DFT results

Compound	Space group	System	Method	Remark	Result	expt.
Ti2Ni2CuAl5	P4/mbm	-	MACE-MPA-0 (machine-learned potential)	-	volume 14.3 Å³ per atom	-
tetragonal Ga7N2P5	I-4m2	Cd-on-Ga substitution (site 4 of 4), 2.86% Cd	DFT (r2SCAN)	-	lattice constant a 3.678 Å; lattice constant c 36.18 Å; mean distance from the doped site to its 4 nearest neighbours 2.458 Å; change in volume per atom 0.607 %	-
tetragonal Y3Al2	P4/mbm	neutral vacant Y site (4-fold site), 30-atom cell	r2SCAN+SOC	-	density of states within about 0.4 eV of the Fermi level 1.030 states/eV per atom	-
monoclinic LaPd8Cu4	C2/m	neutral vacant Pd site (14-fold site), 26-atom cell	DFT (r2SCAN)	-	mean outward shift of the defect site's first shell of neighbours -0.015 Å; largest shift of a host atom 0.188 Å	-
orthorhombic U2PdS4	Fdd2	neutral interstitial H, 28-atom cell	BEEF-vdW	doubtful: the moment doesn't fit the electron count, so bands are partly filled on this k-mesh	net spin moment of the cell 15.96 μB; largest spin moment on one atom 2.103 μB	-
epsilon-InSe	P-6m2	-	r2SCAN+D3(BJ)	-	volume 29.6 Å³ per atom	-
monoclinic ordered In0.5Al0.5Sb	Cm	-	r2SCAN+D3(BJ)	doubtful	mean Fermi velocity 9.195 10⁵ m/s	-
trigonal SnGe5Se5Te	P3m1	-	hybrid DFT (HSE06)	-	calculated widest gap near the Fermi level 0.470 eV; calculated gap between filled and empty levels 0.470 eV	-
tetragonal NbIr5Ga4(110) slab	P4/mmm	8.3 Å film	DFT (r2SCAN)	-	mean distance to the nearest neighbour 2.568 Å; distance between the film's outermost nuclei 6.918 Å; shortest distance between two atoms 2.462 Å	-
B-Ta2O5(001) slab	-	10.7 Å film	DFT (r2SCAN)	-	electron affinity 5.40 eV	Ta2O5 (phase not stated): electron affinity = 3.3 eV
tetragonal AgF2(101) slab	I4/mcm	6.1 Å film	DFT (PBEsol)	-	surface energy 0.20 J/m²	-
tetragonal ordered Hf0.5Zr0.5O2	I4_1/amd	neutral vacant Zr site, 24-atom cell	LAK	-	net spin moment of the cell 4 μB; largest spin moment on one atom 0.447 μB	-
tetragonal YNbO4	I41/a	Te substituting for Nb, 25% Te	r2SCAN+rVV10	-	net spin moment of the cell 1 μB	-
RbLi2YCl6	R-3	(11-20) surface, 9.7 Å film	hybrid DFT (HSE06)	-	electron affinity 2.20 eV	-
monoclinic ordered InP0.5As0.5	Cm	neutral vacant In site (site 2 of 8), 32-atom cell, from the pure elements	N12	doubtful: it includes the strain energy of another functional's geometry	formation energy 4.22 eV	-
tetragonal Sr4Li3AgTe4F4	I-42m	-	vdW-DF-cx	doubtful: it includes the strain energy of another functional's geometry	formation energy -2.36 eV per atom	-